{"compound": "MnGe₅Cl₁₂", "space_group": "C2/m", "method": "r²SCAN+U+rVV10 shifted to the HSE06 gap", "n(589 nm, E ⊥ ab)": 2.17, "real part of the refractive index for E ∥ b at 589 nm": 2.29, "real part of the refractive index for E ∥ a at 589 nm": 2.29}
{"compound": "K₂Mn₃Te₄", "space_group": "Ibam", "method": "r²SCAN+rVV10 shifted to the HSE06 gap", "real part of the refractive index for E ∥ a at 589 nm": 2.58, "real part of the refractive index for E ∥ b at 589 nm": 2.59, "nc(589 nm)": 2.59}
{"compound": "ZnIBr", "space_group": "Ima2", "method": "r²SCAN+rVV10 shifted to the HSE06 gap", "real part of the refractive index for E ∥ a at 589 nm": 2.05, "real part of the refractive index for E ∥ b at 589 nm": 1.98, "nc(589 nm)": 1.96}
{"compound": "ThS₃", "space_group": "P2₁/m", "method": "r²SCAN+rVV10 shifted to the HSE06 gap", "n(589 nm, E ⊥ ab)": 2.42, "real part of the refractive index for E ∥ b at 589 nm": 2.56, "real part of the refractive index for E ∥ a at 589 nm": 2.67}
{"compound": "RbSnBr₂F", "space_group": "P2₁/m", "method": "r²SCAN+rVV10 shifted to the HSE06 gap", "n(589 nm) at 42° from c": 1.90, "n(589 nm) at 24° from the a axis": 2.16, "real part of the refractive index for E ∥ b at 589 nm": 2.27}
{"compound": "NaIn₂TiBr₆", "space_group": "P1̄", "method": "r²SCAN+U+rVV10 shifted to the HSE06 gap", "refractive index at 589 nm in a direction 33° from the b axis": 2.18, "n(589 nm) at 18° from the a axis": 2.20, "n(589 nm) at 24° from c": 2.27}
{"compound": "Tl₂CmP₂S₇", "space_group": "C2/m", "method": "r²SCAN+rVV10 shifted to the HSE06 gap", "n(589 nm) at 18° from the a axis": 2.46, "real part of the refractive index for E ∥ b at 589 nm": 2.58, "n(589 nm) at 37° from c": 2.60}
{"compound": "BiBO₃ (bismuth orthoborate)", "space_group": "P2₁/c", "method": "r²SCAN shifted to the HSE06 gap + spin-orbit coupling", "n(589 nm) at 53° from the a axis": 2.09, "real part of the refractive index for E ∥ b at 589 nm": 2.13, "n(589 nm) at 34° from c": 2.18}
{"compound": "LiGdSe₂", "space_group": "I4₁/amd", "method": "r²SCAN shifted to the HSE06 gap", "n⊥c (λ = 589 nm)": 2.74, "nc(589 nm)": 2.70}
{"compound": "Sr2PbF8", "space_group": "Cm", "method": "r²SCAN shifted to the HSE06 gap", "n(589 nm) at 14° from c": 1.60, "n(589 nm) at 22° from the a axis": 1.63, "real part of the refractive index for E ∥ b at 589 nm": 1.65}
{"compound": "Be2As2O7", "space_group": "C2/c", "method": "r²SCAN shifted to the HSE06 gap", "refractive index at 589 nm nearly normal to the bc plane": 1.71, "n(589 nm) at 3° from c": 1.72, "real part of the refractive index for E ∥ b at 589 nm": 1.74}
{"compound": "CsRbSnTeS₂", "space_group": "C2/m", "method": "r²SCAN+rVV10 shifted to the HSE06 gap", "real part of the refractive index for E ∥ b at 589 nm": 2.05, "n(589 nm) at 48° from the a axis": 2.19, "n(589 nm) at 11° from c": 2.42}
{"compound": "scheelite-type sodium periodate", "measured": "refractive index 1.705 (H0_4, tetragonal, at 589 nm, in the basal plane), refractive index 1.743 (H0_4, tetragonal, at 589 nm, along c)", "method": "r²SCAN shifted to the HSE06 gap", "n⊥c (λ = 589 nm)": 1.86, "nc(589 nm)": 1.84}
{"compound": "NaAl(CO₃)(OH)₂ (sodium aluminum carbonate hydroxide)", "space_group": "Imma", "measured": "refractive index 1.53 (dawsonite)", "method": "r²SCAN shifted to the HSE06 gap", "real part of the refractive index for E ∥ a at 589 nm": 1.56, "real part of the refractive index for E ∥ b at 589 nm": 1.48, "nc(589 nm)": 1.60}
{"compound": "Na₃Cd₂FeO₆", "space_group": "C2/m", "method": "r²SCAN+U shifted to the HSE06 gap", "n(589 nm, E ⊥ ab)": 2.55, "real part of the refractive index for E ∥ a at 589 nm": 3.00, "real part of the refractive index for E ∥ b at 589 nm": 3.24}
{"compound": "NaPb2LaBr8", "space_group": "P2/m", "method": "r²SCAN shifted to the HSE06 gap + spin-orbit coupling", "n(589 nm) at 38° from c": 2.11, "n(589 nm) at 38° from the a axis": 2.14, "real part of the refractive index for E ∥ b at 589 nm": 2.15}
{"compound": "NaLiMoCl₆", "space_group": "P3̄1c", "method": "r²SCAN+U shifted to the HSE06 gap", "n⊥c (λ = 589 nm)": 1.99, "nc(589 nm)": 2.19}
{"compound": "Tl2Ag2HfTe4", "space_group": "C2/m", "method": "r²SCAN shifted to the HSE06 gap + spin-orbit coupling", "n(589 nm) at 21° from the a axis": 4.15, "real part of the refractive index for E ∥ b at 589 nm": 4.16, "n(589 nm) at 43° from c": 4.53}
{"compound": "Sr₃CoTi₂O₉", "space_group": "P3̄m1", "method": "r²SCAN+U shifted to the HSE06 gap", "n⊥c (λ = 589 nm)": 2.70, "nc(589 nm)": 2.69}
{"compound": "TlBa₂(OH)₇", "space_group": "C2/c", "method": "r²SCAN shifted to the HSE06 gap", "n(589 nm) at 4° from the a axis": 1.74, "refractive index (589 nm, nearly ⊥ ab plane)": 1.75, "real part of the refractive index for E ∥ b at 589 nm": 1.76}
{"compound": "AgMnF6", "space_group": "P-1", "method": "r²SCAN+U shifted to the HSE06 gap", "refractive index at 589 nm in a direction 59° from the b axis": 1.79, "n(589 nm) at 16° from c": 1.93, "n(589 nm) at 27° from the a axis": 1.95}
{"compound": "C₉H₁₃NO₆", "space_group": "P2₁", "method": "r²SCAN+rVV10 shifted to the HSE06 gap", "real part of the refractive index for E ∥ b at 589 nm": 1.56, "n(589 nm) at 8° from c": 1.57, "refractive index at 589 nm nearly normal to the bc plane": 1.60}
{"compound": "C11H14N2O4", "space_group": "P21", "method": "r²SCAN+rVV10 shifted to the HSE06 gap", "n(589 nm) at 36° from the a axis": 1.54, "n(589 nm) at 30° from c": 2.07, "real part of the refractive index for E ∥ b at 589 nm": 2.08}
{"compound": "Ba(BF4)F", "space_group": "Pmn21", "method": "r²SCAN shifted to the HSE06 gap", "real part of the refractive index for E ∥ a at 589 nm": 1.47, "real part of the refractive index for E ∥ b at 589 nm": 1.46, "nc(589 nm)": 1.47}
{"compound": "Co₃Sb(PO₄)₄", "space_group": "Pm", "method": "r²SCAN+U shifted to the HSE06 gap", "refractive index at 589 nm in a direction 44° from the b axis": 1.90, "refractive index at 589 nm in a direction 49° from the b axis": 1.83, "n(589 nm) at 23° from c": 1.99}
{"compound": "C₁₀H₁₅N₉Zn", "space_group": "P1̄", "method": "r²SCAN+rVV10 shifted to the HSE06 gap", "n(589 nm) at 50° from c": 1.67, "n(589 nm) at 31° from the a axis": 1.77, "refractive index at 589 nm in a direction 22° from the b axis": 2.05}
{"compound": "ScH₂Cl", "space_group": "R3̄m", "method": "r²SCAN+rVV10 shifted to the HSE06 gap", "n⊥c (λ = 589 nm)": 2.26, "nc(589 nm)": 2.37}
{"compound": "CuZnW2O8", "space_group": "P1", "method": "r²SCAN shifted to the HSE06 gap", "n(589 nm) at 26° from c": 2.10, "refractive index at 589 nm in a direction 32° from the b axis": 2.26, "n(589 nm) at 29° from the a axis": 2.30}
{"compound": "ZnRhF₆", "space_group": "P3̄1c", "method": "r²SCAN shifted to the HSE06 gap", "n⊥c (λ = 589 nm)": 1.83, "nc(589 nm)": 1.87}
{"compound": "Sb₂S₃ (antimony(III) sulfide)", "space_group": "R3̄m", "measured": "Sb2S3 (amorphous): refractive index 2.943 (at 800 nm, ellipsometry), refractive index 3.148 (at 633 nm, ellipsometry)", "method": "r²SCAN+rVV10 shifted to the HSE06 gap", "n⊥c (λ = 589 nm)": 5.70, "nc(589 nm)": 4.13}
{"compound": "Sr3As2", "space_group": "P-3m1", "method": "r²SCAN+rVV10 shifted to the HSE06 gap", "n⊥c (λ = 589 nm)": 3.89, "nc(589 nm)": 3.27}
{"compound": "C₁₄H₁₆S₄", "space_group": "P1̄", "method": "r²SCAN+rVV10 shifted to the HSE06 gap", "n(589 nm) at 37° from the a axis": 1.77, "real part of the refractive index for E ∥ b at 589 nm": 1.98, "n(589 nm) at 33° from c": 2.16}